Calculated properties

GdSbF6 in R3 | r2SCAN+rVV10 | calculated bandgap 4.0 eV
VBrOF6 in P-1 | DFT-HSE06 | calculated bandgap 4.4 eV
LiMgMoF6 in Cm | r2SCAN+U | calculated bandgap 4.3 eV
Li2NiMn2O5 in Immm | r2SCAN+U | calculated bandgap 0.8 eV
Sr2CaSnSe4 in Cm | DFT-HSE06 | calculated bandgap 1.1 eV
BaAg in Pnma | DFT-r2SCAN | calculated bandgap 0.0 eV
Na2BaW2O8 in P-3 | DFT-HSE06 | calculated bandgap 6.4 eV
Ba2Bi2Se2S3 in Amm2 | r2SCAN+rVV10 | calculated bandgap 0.1 eV